MACE-MPA-0 (machine-learned potential) predicts that Ca3IrO6 [R-3] has a single-crystal elastic constant C44 of 33.44 GPa, a ν_H of 0.326, a longitudinal sound speed in the polycrystalline material of 5.489 km s⁻¹, a shear sound speed (polycrystalline) of 2.787 km s⁻¹ and an elastic-constant Debye temperature T_D of 383.8 K.

r2SCAN predicts that a slab cut parallel to the (110) plane of NaBa2RuO6 (approximately 12 Å thick, with S on the outermost O sites) has a magnetization M of 0.20 μB/atom.

PBEsol gives a nickel-on-palladium substitution (Ni_{Pd}) (next to 1 In, 6 Pd and 7 Ti) in trigonal Ti2Pd3In [P-3m1] (on 1 of 18 sublattice sites) a N(E) within ~0.4 eV of E_F of 0.931 states/eV per atom.

PBEsol gives trigonal Ca2TeCl2 [P-3m1] (remark: doubtful) a directionally averaged hole effective mass (harmonic mean) of 0.584 m₀.